O vacancy with added N near the interface of orthorhombic Hf0.5Zr0.5O2(100) on amorphous SiO2, 0.7 Å into the orthorhombic Hf0.5Zr0.5O2 from interface 1 by HSE06 hybrid DFT (remark: one site in one model; a metastable level; this method missed its lab check) => defect charge transition energy (0/-1) above the valence band edge of orthorhombic Hf0.5Zr0.5O2 2.82 eV